## ordered Hf0.5Zr0.5C (10-10) surface (space group R-3m), 3.8 Å thick film
DFT (PBEsol) results
conduction band minimum below the vacuum level: 3.3 eV

## FeC2N2Te2 (space group C2/m), two-dimensional (2D) nanosheet, 1 monolayer
hybrid DFT (HSE06) results
conduction band minimum below the vacuum level: 2.7 eV

## In2Ga4SeS5, cadmium incorporated on the gallium sublattice (site 1 of 4) in a sheet, 1 in every 12 substituted
HSE03 results
remark: doubtful
conduction band minimum below the vacuum level: 5.6 eV

## MgBr2, sheet
HSE06@PBE results
conduction band minimum below the vacuum level: 2.8 eV

## zinc silicon nitride (11-20) surface (space group R3m), 4.6 Å thick film
HSE06@PBE results
conduction band minimum below the vacuum level: 4.3 eV

## alpha-magnesium chloride, two-dimensional (2D) nanosheet, 1 monolayer
revPBE+D3(BJ) results
conduction band minimum below the vacuum level: 1.9 eV

## 3R-WS2 (space group R3m), sheet, 1 layer
DFT-LDA results
conduction band minimum below the vacuum level: 4.0 eV

## rock salt barium selenide (110) surface, 9.3 Å thick film
PBEsol+D3 results
conduction band minimum below the vacuum level: 2.0 eV
observed: BaSe (cubic, Fm-3m): electron affinity = 0.95 eV (298 K)

## lanthanum yttrium oxide (11-20) surface (space group P3m1), 3.8 Å thick film
PBE0@PBE results
conduction band minimum below the vacuum level: 0.9 eV

## ZrO2 (space group Pnma), (010) surface, 4.0 Å film
DFT (PBEsol) results
conduction band minimum below the vacuum level: 2.7 eV
observed: ZrO2 (phase not stated): electron affinity = 2.4 eV

## tantalum pentoxide (010) surface (space group Cmmm), 13.0 Å thick film
vdW-DF results
conduction band minimum below the vacuum level: 4.6 eV
observed: Ta2O5 (phase not stated): electron affinity = 3.3 eV

## ordered Ga0.75Al0.25N (010) surface (space group C2/m), 7.5 Å thick film
r2SCAN+D4 results
conduction band minimum below the vacuum level: 4.7 eV

## NaTiAsCl (11-20) surface (space group R3m), 7.0 Å thick film
DFT (PBE) results
conduction band minimum below the vacuum level: 3.1 eV

## cadmium oxide, (110)-cut slab, ~9 Å thick, outermost Cd replaced by Cu
DFT (r2SCAN) results
remark: doubtful
conduction band minimum below the vacuum level: 5.7 eV

## gallium selenide (space group P-6m2), two-dimensional (2D) nanosheet, 1 monolayer
HSE06@PBE results
conduction band minimum below the vacuum level: 3.5 eV
observed: GaSe (phase not stated): electron affinity = 3.35 eV

## In3Ga2P3As2 (100) surface (space group Imm2), 4.1 Å thick film
DFT (PBE) results
conduction band minimum below the vacuum level: 3.9 eV